Computed values

formula  space group  method  calculated band gap Eg [eV]
2H-CuAlO2  P63/mmc  PBEsol+DMFT  4.06